Crystal, Space group, Theory, Remark, Formation energy from the elements [eV per atom]
YLi₄Ag, F4̄3m, DFT-PBEsol, -, 0.01
ZrTi₂InC, P4/mmm, WC, -, -0.62
ZnHg3Te4, P-43m, AM05, -, -0.23
ordered Hg₀.₇₅Mg₀.₂₅Se, R3m, DFT-HSE06, doubtful: it includes the strain energy of another functional's geometry, -0.58
Ga3Al3TeSe2S3, P31m, HSE06+D3(BJ), -, -0.78
ZrPt5Sb, P4/mmm, r2SCAN+SOC, -, -0.72
V₃S₄Se₂, P3m1, LAK, doubtful: it includes the strain energy of another functional's geometry, -0.91
Ba₂TiGeO₆, Fm3̄m, OFR2, -, -2.79